Simulation summary

Within MACE-MPA-0 (machine-learned potential), Ce2CuRuSi2 (cerium copper ruthenium silicide) in No. 115 is found to have a min. optical phonon freq. at Γ (imag. as negative) of 65.16 cm⁻¹.
CsMnO2 in Fd-3m was studied in MACE-MPA-0 (machine-learned potential), where its min. optical phonon freq. at Γ (imag. as negative) equals -250.5 cm⁻¹.
MnPt3Pd in Imm2 was studied in MACE-MPA-0 (machine-learned potential) (remark: not the ground state), where its min. optical phonon freq. at Γ (imag. as negative) equals 65.35 cm⁻¹.
Within SevenNet-0 (machine-learned potential), B2 WMo (+1% biaxial strain in the (001) plane) is found to have a min. optical phonon freq. at Γ (imag. as negative) of 96.96 cm⁻¹.
Within PET-OMAD-S+D3(BJ) (machine-learned potential), AgHf2N3 (silver hafnium nitride) in No. 164 is found to have a min. optical phonon freq. at Γ (imag. as negative) of -69.82 cm⁻¹.
Within PBEsol, intermetallic WRu8 in No. 139 is found to have a min. optical phonon freq. at Γ (imag. as negative) of 122.7 cm⁻¹.
intermetallic WPt5 in No. 123 was studied in PET-OMat-S (machine-learned potential), where its min. optical phonon freq. at Γ (imag. as negative) equals 46.34 cm⁻¹.
Within PBEsol, LiSrH3 in Pm-3m (on the lattice of LiBaH3) is found to have a min. optical phonon freq. at Γ (imag. as negative) of 194.1 cm⁻¹, a ⟨ε∞⟩ of 4.777, a mean long-wavelength refractive index of 2.186 and an extraordinary minus ordinary refractive index of 0.000.
Within MACE-MPA-0 (machine-learned potential), Au2GeO3 in No. 44 is found to have a min. optical phonon freq. at Γ (imag. as negative) of -108.7 cm⁻¹.
LaY2Co2B2N3 in No. 139 was studied in PET-OMat-S (machine-learned potential), where its min. optical phonon freq. at Γ (imag. as negative) equals -146.5 cm⁻¹.
Within SevenNet-0 (machine-learned potential), intermetallic Pd6FeAl2 in No. 69 (remark: doubtful: it relaxed to a cell whose proportions differ from the given one's by over 8%) is found to have a min. optical phonon freq. at Γ (imag. as negative) of 43.63 cm⁻¹.
Within PET-OMAD-S (machine-learned potential), Ga5Al3Bi8 in R3m is found to have a min. optical phonon freq. at Γ (imag. as negative) of 15.24 cm⁻¹.
C22H19NOSe in No. 1 was studied in MACE-MPA-0+D3(BJ) (machine-learned potential), where its min. optical phonon freq. at Γ (imag. as negative) equals 33.60 cm⁻¹.
Within LDA, Hf5FeZn4 in P4/mmm is found to have a min. optical phonon freq. at Γ (imag. as negative) of 37.42 cm⁻¹.
Within PBEsol, Sc2BiS in R-3m is found to have a min. optical phonon freq. at Γ (imag. as negative) of 127.8 cm⁻¹.
Within PBEsol, Ba2ScTaO6 in P4/mmm is found to have a min. optical phonon freq. at Γ (imag. as negative) of -46.56 cm⁻¹.